TiSi4C4Sn in Cm, no. 8 by PET-MAD-S 1.6 (machine-learned potential) -> bulk modulus 104 GPa